DFT results

When the P–vacancy complex (P<sub>Si</sub>–V<sub>N</sub>) in β-silicon nitride (charge +2, on the N site with 3 Si at 1.73 to 1.74 Å, atom: N with 1 P at 1.72 Å and 2 Si at 1.77 to 1.80 Å, 1.7 Å from the defect) is calculated with DFT (r2SCAN) (remark: the vacancy's electrons may be shared out unevenly), the net Bader charge on N in the ground state is -2.19 e and the Bader charge difference Δq of N (defective minus pristine crystal) is 0.12 e.